Calculated properties

Cu2BeSiTe4 [I-42m] | r2SCAN meta-GGA | mass per unit volume 5.58 g/cc | energy above the convex hull of competing phases 34 meV atom⁻¹ | crystal binding energy relative to isolated atoms 3.35 eV atom⁻¹